DFT results

Compound	Symmetry	System	Method	Remark	Result
monoclinic HfO2	-	S_O-W_Hf associate, most stable configuration of each charge state	r²SCAN	the supercell may bias an open shell's anisotropy; not checked against measurements	lowest principal value of the elastic dipole (positive if it expands the crystal) (charge 0) -5.9 eV; middle principal value of the elastic dipole (positive if it expands the crystal) (charge 0) 3.7 eV; highest principal value of the elastic dipole (positive if it expands the crystal) (charge 0) 18.1 eV
HfZrO4	Pc	C on O's site next to Ta on Hf's site, an ordered alloy, in its lowest form at each charge	HSE06	not checked against measurements	lowest principal value of the elastic dipole (positive if it expands the crystal) (charge +3, Fermi level at the valence band top) 0.0 eV; middle principal value of the elastic dipole (positive if it expands the crystal) (charge +3, Fermi level at the valence band top) 7.3 eV; highest principal value of the elastic dipole (positive if it expands the crystal) (charge +3, Fermi level at the valence band top) 10.8 eV